compound  method  shortest Ru_ads–Ru_surf distance [Å]  d_min(C–Ru), adsorbate C to surface Ru [Å]  intra-adsorbate Ru–C bond length [Å]  longest C-C bond length in the adsorbate [Å]
Ru(cyclo[CCHCHCHCHCH])/Ru(101̄1)  rev-vdW-DF2  2.38  2.16  2.03  1.46